Q: What does optB86b-vdW give for Al2HfN2 [C2/m]?
A: The electronic DOS in a window of about ±0.4 eV centered on the Fermi energy is 0.288 states/eV per atom.

Q: What does SG4 give for hexagonal tantalum nitride TaN [P6_3/mmc]?
A: The electronic DOS in a window of about ±0.4 eV centered on the Fermi energy is 0.267 states/eV per atom.

Q: What does LDA give for orthorhombic Ta-Ti-Mo compound Ta2TiMo9 [Immm]?
A: The electronic DOS in a window of about ±0.4 eV centered on the Fermi energy is 0.560 states/eV per atom.

Q: What does TM give for monoclinic Hf2SnTe3H6 [Cm]?
A: The electronic DOS in a window of about ±0.4 eV centered on the Fermi energy is 0.326 states/eV per atom.

Q: What does r2SCAN give for orthorhombic Pt3Pd3Ag3InGa2 [Cmm2]?
A: The electronic DOS in a window of about ±0.4 eV centered on the Fermi energy is 0.275 states/eV per atom, the isotropic shear modulus μ (Hill approximation) is 45.82 GPa, the Hill-averaged Young's modulus is 125.0 GPa, the maximum phonon frequency at Γ (simulation cell) is 211.9 cm-1, the ΔE_mix vs. P4mm PtPdAgGa and P4mm PtPdAgIn is 21.23 meV per atom and the Poisson's ratio (Voigt–Reuss–Hill average) is 0.364.

Task: estimate the PBEsol result for B19 NbPt.
Answer: electronic DOS in a window of about ±0.4 eV centered on the Fermi energy 0.803 states/eV per atom

Task: estimate the r2SCAN result for orthorhombic Y-Sc-Ag compound YScAg3 [Cmcm].
Answer: electronic DOS in a window of about ±0.4 eV centered on the Fermi energy 0.624 states/eV per atom, maximum phonon frequency at Γ (simulation cell) 191.8 cm-1 and ΔE_mix vs. I4/mmm Sc2Ag3 and I4/mmm Y2Ag3 13.69 meV per atom

Q: What does optB86b-vdW give for monoclinic Pt-Ga compound Pt5Ga [P2/m]?
A: The electronic DOS in a window of about ±0.4 eV centered on the Fermi energy is 0.814 states/eV per atom.

Task: estimate the r2SCAN result for tetragonal Mg-Cu-Al-Zn compound Mg8Cu2AlZn [P422] (-0.5% uniaxial strain along [001]).
Answer: electronic DOS in a window of about ±0.4 eV centered on the Fermi energy 0.342 states/eV per atom, strain energy 0.192 meV per atom and uniaxial stress (tension positive) -0.496 GPa

Q: What does r2SCAN give for rhombohedral Au8OF6 [R-3]?
A: The electronic DOS in a window of about ±0.4 eV centered on the Fermi energy is 0.371 states/eV per atom.

Q: What does HSE12s give for tetragonal Rh-Cu compound RhCu4 [I4/m]?
A: The electronic DOS in a window of about ±0.4 eV centered on the Fermi energy is 0.269 states/eV per atom.

Task: estimate the MS0 result for orthorhombic B6N5Sb [Pmm2].
Answer: electronic DOS in a window of about ±0.4 eV centered on the Fermi energy 0.105 states/eV per atom